## SnGe5 (#12), (100) slab, hydrogen-terminated film, 12.5 Å thick
HSEsol results
remark: doubtful: the step to a band edge, which was taken from another method's bands, may not hold here
IP: 4.69 eV

## GeSi3 (Pmc21), (010) surface, 13.4 Å film, hydrogen-capped
LDA results
IP: 4.49 eV